At the ωB97M-V without VV10//ωB97X-D3(BJ) level, gaseous ZrO(OH)2 (name: dihydroxooxozirconium) shows a dipole moment of 2.64 D.
At the PBE0-D3(BJ) level, gaseous WI6 shows a dipole moment of 0.01 D, a HOMO energy of -7.17 eV, a theoretical HOMO-LUMO gap of 2.15 eV, a zero-point energy of 9.4 kJ/mol, a standard entropy at 298 K of 518 J/(mol K) and a harmonic wavenumber of the strongest infrared band of 182 cm-1.
According to scalar-relativistic r²SCAN, an isolated pair of neutral Zr and Ba atoms (lowest electronic state found, positive if the Ba end is positive) has a dipole moment (1.4 Å apart) of 0.53 D, a dipole moment (1.5 Å apart) of 0.69 D, a dipole moment (1.6 Å apart) of 0.77 D, a dipole moment (1.8 Å apart) of 1.13 D, a dipole moment (2 Å apart) of 1.85 D and a dipole moment (2.2 Å apart) of 4.48 D.
At the ωB97X-D3(BJ) level, gaseous PtH(CH3)2(cod)I (cod: 1,5-cyclooctadiene) (remark: a species has a lower, rearranged form) shows a dipole moment of 6.86 D.